the reaction 3 Mo(PF3)6(g) + 1/3 Si3H8(g) → Mo3Si(s) + 18 PF3(g) + 4/3 H2(g) was studied in ωB97M-V with measured sublimation enthalpies and rev-vdW-DF2's formation energy of the solid (remark: this method missed its lab check), where its ΔH_298K for the reaction equals 5.17 eV.
Be-doped rock-salt MgO (5 Be replacing Mg in 16 formula units) (lowest-energy configuration found, zero stress, space group P1, pseudocubic axes a ≤ b ≤ c, single-domain response at 0 K and constant strain) was studied in r2SCAN+rVV10 with PBEsol's Born charges and ε∞ (remark: not checked against measurements; the rock-salt cell is probably only metastable; r2SCAN+rVV10 misses the rise in permittivity seen in real (Be,Mg)O films), where its ε_r along c between E = −1 and +1 MV/cm equals 9.78, its induced polarisation along the c axis at 1 MV/cm equals 0.78 μC/cm2 and its energy-storage density W at E = 1 MV/cm (E ∥ c) equals 0.39 J/cm³.
Within PBE0-D3(BJ)/SMD//B3LYP-D4, aqueous-phase Si–O bond scission in the SiO₂ cluster model Si(OH)F₂-OSiH₃ by HO₂⁻ without O–O cleavage in the anion (microsolvated by 3 extra waters, 1 mol/L etchant, associative route) (remark: this method missed its lab check) is found to have a Gibbs free energy of the reactant complex relative to the separated reactants at 25 °C of -39.0 kJ mol⁻¹, a G(TS1) − G(separated reactants) for Si–O formation at 25 °C of 15.3 kJ mol⁻¹, a free-energy difference at 25 °C (first intermediate, an adduct, minus separated reactants) of -30.1 kJ mol⁻¹, a free energy of the second transition state (formation of the Si–O bond) relative to the isolated reactants at 25 °C of 5.0 kJ mol⁻¹, a ΔG of the second intermediate vs. separated reactants (adduct, 25 °C) of 3.0 kJ mol⁻¹ and a free energy of the third transition state (2 hydrogen transfers) relative to the isolated reactants at 25 °C of 37.2 kJ mol⁻¹.
A surface O atom (bonded to O and 3 Zr; 2.5 Å below the adsorbate-free surface's top heavy atom; O-O 1.48 Å, O-Zr 2.21 to 2.28 Å) beside reacted F2 (split into 2 × F (on Zr)) on bare monoclinic ZrO2(-111) (coverage 0.75 per nm²) was studied in PBEsol ΔSCF on r2SCAN+rVV10 geometries (remark: its lab check passed, but had no case like this; other products may be lower; less sure, as electrons probably drifted into a level that the hole pulls down), where its E_B(O 1s) (adsorbate-free surface E_vac = 0, calibrated to one experimental line) equals 537.81 eV and its E_B(O 1s) − E_B(substrate O 1s) equals 2.47 eV.
MnP-type palladium monogermanide (Pnma) (DFT-r2SCAN optimised structure, b_0 < a_0 < c_0) was studied in r2SCAN + SOC + Boltzmann transport with a constant mean free path (remark: not checked against measurements), where its relative resistivity change in a transverse magnetic field (orbital effect, averaged over three axes, B times mean free path of 100 T nm) equals 1.5 %, its relative resistivity change in a transverse magnetic field (orbital effect, averaged over three axes, B times mean free path of 1000 T nm) equals 36 %, its longitudinal orbital MR (three-axis average, field × mean free path = 100 T nm) equals 0.51 % and its longitudinal orbital MR (three-axis average, field × mean free path = 1000 T nm) equals 9.6 %.
A Hf atom (bonded to 6 O at 2.04 to 2.29 Å; 2.2 Å from the defect's centre; 1.4 Å into the monoclinic HfO2 from the interface) at an O vacancy (charge +1; spin moment 1 μB; 1.5 Å into the monoclinic HfO2 from the interface) in a stack of amorphous SiO₂ with a monoclinic HfO₂(001) overlayer was studied in PBEsol ΔSCF on HSE06 geometries (remark: atoms' shifts narrowly missed their lab check; one small model of the interface; the frozen core made Hf's shifts 21% too large in test molecules), where its initial-state term of ΔE_B(Hf 4f) relative to the same atom in the defect-free model equals 0.55 eV and its final-state term of ΔE_B(Hf 4f) relative to the same atom in the defect-free model equals -0.41 eV.
An O atom (bonded to 1 In, 1 Ga and 2 Zn; 3.51 Å from the defect) at interstitial H (charge -1; as H on metal; nearest metals Ga at 1.6 Å, Ga at 2.4 Å, Zn at 2.4 Å, Zn at 2.9 Å and In at 3.2 Å) in a-InGaZnO (In:Ga:Zn = 5:1:6) was studied in DFT (r2SCAN) (remark: not checked against measurements; a learned potential made the glass; usually not the lowest form at this charge; without the cell's charged background, about 0.2 eV higher per unit of positive charge; with the core hole its sign may differ), where its initial-state contribution to the O 1s binding energy shift from the average over O atoms in the defect-free film equals 0.37 eV and its O 1s BE shift (initial state only, same atom, defective minus pristine) equals -0.14 eV.
the aqueous conversion of [Sb(SO4)(OH)(H2O)2] (seesaw, singlet, ligand bound by 1 sulfuryl O) to [Sb(HSO4)(OH)2(H2O)] (seesaw, singlet, ligand bound by 1 sulfuryl O, protonated at sulfuryl O) (balanced by liquid water; ligand, in any protonation state: sulfate) was studied in ωB97M-V/SMD//B3LYP-D4 with no outer waters (remark: not checked against measurements), where its standard Gibbs free energy change at 25 °C equals -3.3 kJ mol⁻¹.
Within HISS, a Ge DB backed by three Ge atoms near the Ge(001)/HfO₂ interface (bottom interface Ge(001)/HfO₂, no. 2, 0.6 Å on the Ge side) (remark: one site in one model; shallow levels aren't counted) is found to have a q(E_F = E_VBM), Ge of 0.00 e and a defect charge state with the Fermi level at the Ge conduction band edge of -1 e.
Within hybrid DFT (HSE06), oxygen vacancy (V_O) in amorphous indium gallium zinc oxide with In:Ga:Zn = 1:1:2 (mean over 7 sites with 1 In + 1 Ga + 2 Zn around the O site, Fermi level at the conduction band minimum, against ½O2) (remark: a learned potential made the glass; not checked against measurements; some of its traps are shallow in r2SCAN, and may ionise in a larger cell) is found to have an E_f (q = 0) of 3.56 eV.
Within a mean-field microkinetic model on r2SCAN+rVV10//rev-vdW-DF2 (worse than guessing on published processes), thermally driven Mo ALD on Mo(321) with a dose of Mo(N(CH₃)₂)4 followed by a dose of O₃ (doses: 10 Pa for 2 s then 100 Pa for 10 s, with 5 s purges) (remark: this model missed its lab check; every site acts as a step edge in the model; the model has no sink for the precursor's carbon, so any that stays limits growth; no sign that the precursor is stable; saturation is unsure, as dense layers rebuild the surface) is found to have an atomic layer deposition window, upper temperature (scanned 50–400 °C) of 400 °C.
Within DD-RSH-CAM, P_Ge in germanium-I (remark: this method missed its lab check) is found to have a most positive thermodynamically stable charge state of 1 e and a lowest thermodynamically stable charge state of 0.00 e.
Within DFT (r2SCAN), an In atom (bonded to 6 O; 2.63 Å from the defect) at interstitial H (charge +1; as a hydroxyl; nearest metals Zn at 2.5 Å, Zn at 2.5 Å, Zn at 2.5 Å, In at 2.6 Å and Zn at 3.1 Å) in a-InGaZnO (In:Ga:Zn = 1:3:6) (remark: not checked against measurements; a learned potential made the glass; without the cell's charged background, about 0.2 eV higher per unit of positive charge; with the core hole its sign may differ) is found to have an initial-state contribution to the In 1s binding energy shift from the average over In atoms in the defect-free film of 0.29 eV and an In 1s BE shift (initial state only, same atom, defective minus pristine) of 0.29 eV.
Within CCSD(T)//ωB97X-D3(BJ), the reaction InCl₂(NSi₂H₆)(g) + e⁻ → InCl(NSi₂H₆)⁺(g) + Cl⁻(g) + e⁻ (remark: not checked against measurements) is found to have a thermodynamic energy threshold E_thr at 0 K of 7.67 eV.
the gas-phase reaction HfEt4 → HfHEt3 + C2H4 was studied in ωB97M(2)//PBE0-D3(BJ) (remark: not checked against measurements), where its 298 K reaction enthalpy equals 128.3 kJ mol⁻¹.
gaseous Si(O)Me2 (name: dimethyloxosilicon) was studied in ωB97M-V//ωB97X-D3(BJ), where its Si 3p character of the added electron's orbital in the geometry-optimised anion equals 39 %, its O 2p character of the added electron's orbital in the geometry-optimised anion equals 18 %, its Si 3s character of the added electron's orbital in the geometry-optimised anion equals 14 %, its H 1s character of the added electron's orbital in the geometry-optimised anion equals 7 %, its C 2p character of the added electron's orbital in the geometry-optimised anion equals 4 % and its fraction of the relaxed anion's excess-electron orbital outside the occupied free-atom shells equals 15 %.